DFT results

BEEF-vdW run on LaPtGa2Al [Imm2, #44] finished: density of electronic states g(E) within roughly 0.2 eV on either side of the Fermi level = 0.492 states/eV per atom
hybrid DFT (HSE06) run on SrIn2 [I4_1/amd, #141] finished: density of electronic states g(E) within roughly 0.2 eV on either side of the Fermi level = 0.496 states/eV per atom
HSE06+D3(BJ) run on ordered SnSSe0.5Te0.5 [P3m1, #156], [1-100] axis strained by +1%, remaining dimensions unchanged finished: density of electronic states g(E) within roughly 0.2 eV on either side of the Fermi level = 0.111 states/eV per atom, energy difference ΔE with respect to the unstrained lattice = 0.693 meV/atom, σ_uniaxial (tensile > 0) = 0.945 GPa
DFT (r2SCAN) run on MgSc2In [P4/mmm] finished: density of electronic states g(E) within roughly 0.2 eV on either side of the Fermi level = 0.795 states/eV per atom, mean Fermi velocity ⟨vF⟩ = 2.828 10⁵ m/s, direction-averaged ωp = 3.425 eV, ħω_p,ab = 3.678 eV, free-carrier plasma energy in the c direction = 2.852 eV, bulk resistivity × MFP, directional mean = 17.39 10⁻¹⁶ Ω m²
rSCAN run on L12 TiCo3 (remark: doubtful) finished: density of electronic states g(E) within roughly 0.2 eV on either side of the Fermi level = 0.851 states/eV per atom, mean Fermi velocity ⟨vF⟩ = 2.793 10⁵ m/s, spin polarization ratio near the Fermi energy = -91.85 %, maximum local spin moment = 1.249 Bohr magnetons
hybrid DFT (HSE06) run on HfPt2Ni [P4/mmm, #123] finished: density of electronic states g(E) within roughly 0.2 eV on either side of the Fermi level = 0.121 states/eV per atom
vdW-DF2 run on La4Ga2N [I4/mmm, #139] (remark: doubtful: it relaxed to a cell whose proportions differ from the given one's by over 8%) finished: density of electronic states g(E) within roughly 0.2 eV on either side of the Fermi level = 0.801 states/eV per atom
HSE12s run on FePt2Sb [I4/mmm, #139], with the lattice vectors of FeRh2Sb finished: density of electronic states g(E) within roughly 0.2 eV on either side of the Fermi level = 0.311 states/eV per atom, spin polarization ratio near the Fermi energy = 3.23 %, maximum local spin moment = 3.556 Bohr magnetons
PBEsol+SOC run on B20 MnSi [P213] finished: density of electronic states g(E) within roughly 0.2 eV on either side of the Fermi level = 0.686 states/eV per atom, maximum local spin moment = 1.046 Bohr magnetons, maximum on-site orbital magnetic moment (absolute value) = 0.033 Bohr magnetons [expt.: ordered moment = 0.4 μB (cubic B20, for Mn, helimagnetic ordered state)]
rVV10 run on SnCdSe2 [Pmmn, #59] finished: density of electronic states g(E) within roughly 0.2 eV on either side of the Fermi level = 0.029 states/eV per atom
hybrid DFT (HSE06) run on SrCaAuCu [Amm2, #38] finished: density of electronic states g(E) within roughly 0.2 eV on either side of the Fermi level = 0.453 states/eV per atom, mean Fermi velocity ⟨vF⟩ = 5.729 10⁵ m/s
AM05 run on Ru3CoNi2 [Pmmm, #47] finished: density of electronic states g(E) within roughly 0.2 eV on either side of the Fermi level = 1.354 states/eV per atom, spin polarization ratio near the Fermi energy = -9.21 %, maximum local spin moment = 0.942 Bohr magnetons
PBEsol+SOC run on TiIn3 [I4/mmm] finished: density of electronic states g(E) within roughly 0.2 eV on either side of the Fermi level = 0.528 states/eV per atom
DFT (r2SCAN) run on AgYGaSn [Pmmm, #47] finished: density of electronic states g(E) within roughly 0.2 eV on either side of the Fermi level = 0.336 states/eV per atom, mean Fermi velocity ⟨vF⟩ = 8.348 10⁵ m/s, direction-averaged ωp = 5.770 eV, bulk resistivity × MFP, directional mean = 14.12 10⁻¹⁶ Ω m²
DFT-PBEsol run on NbNi2Si3 [P-4m2, #115], with the lattice vectors of VNi2Si3 finished: density of electronic states g(E) within roughly 0.2 eV on either side of the Fermi level = 0.459 states/eV per atom
HSEsol run on AlBAsSb [R3m, #160], pressurized to 4 GPa finished: density of electronic states g(E) within roughly 0.2 eV on either side of the Fermi level = 0.229 states/eV per atom, mean Fermi velocity ⟨vF⟩ = 11.80 10⁵ m/s